Simulation summary

formula & space group & case & functional & remark & result & observed \\
\hline
Li2SnO3 & Cmmm & - & WC & without LO-TO splitting & ω_max(Γ) 599 1/cm & - \\
Zr2RuIn & P4/mmm & - & AM05 & doubtful & average Fermi velocity 2.682 10⁵ m/s & - \\
Ba2Te2SeS & P1 & +1.2% (001) biaxial strain & r²SCAN & - & lowest Γ-point phonon frequency excluding acoustic modes (imaginary reported as negative) 35.15 1/cm & - \\
Pb2TeBr2 & R-3m & - & rVV10 & - & conduction-band effective mass 0.22 m₀ & - \\
VSnS3Se & Pm & - & HISS & - & calculated E_gap 0.00 eV & - \\
Cu2Te2S & C2/m & (001)-plane biaxial strain: +3%, cell clamped out of plane & r²SCAN & without LO-TO splitting & ω_max(Γ) 239 1/cm & - \\
Co2MnIn & Fm-3m & - & r²SCAN & - & heat of formation 0.01 eV per atom & - \\
Ta2WSi2 & P4/mbm & - & PBEsol & - & lowest Γ-point phonon frequency excluding acoustic modes (imaginary reported as negative) 93.93 1/cm; basal-plane ρ_e-ph at 300 K 37.14 μΩ-cm; c-axis resistivity due to electron-phonon scattering at 300 K 55.12 μΩ-cm; electron-phonon interaction constant lambda 0.644; electron mean free path λ (300 K) 3.482 nm & - \\
ScRh2Pt & P4/mmm & - & r2SCAN+rVV10 & - & heat of formation -0.83 eV per atom & - \\
CsYS2 & R-3m & on the lattice of CsLaS2 & BLYP & - & calculated E_gap 2.41 eV & - \\
hexagonal boron nitride & - & (0001)-plane biaxial strain: +2.4%, cell clamped out of plane & MN15 & - & calculated E_gap 6.90 eV & unstrained BN (hexagonal, P63/mmc): band gap 6.4 eV (approximate) \\
InGa5Bi6 & P3m1 & -3% biaxial strain in the (0001) plane & r²SCAN & - & strain component in the direction normal to (0001) 2.147 % & - \\
Na2ScAsS4 & P2/m & - & HSE06 & - & cell volume per atom 20.1 Å^3/atom & - \\
La2Ir3Ge & R-3m & - & rSCAN & - & DOS within ~0.2 eV of E_F 0.566 states/eV per atom & - \\
Ti4RuPtSi4 & C2/m & - & rSCAN & - & heat of formation -0.81 eV per atom & - \\
SrAg2PbCl6 & R-3 & under uniaxial strain of -1.5% in the [1-100] direction & HSE06 & - & c-axis lattice parameter 20.43 Å; ρ 4.008 g/cc; mean nearest-neighbour distance 2.718 Å; minimum first-shell distance around Cl 2.667 Å; largest Cl–ligand distance in the first coordination shell 3.044 Å; ⟨ε_⊥⟩ 0.576 % & - \\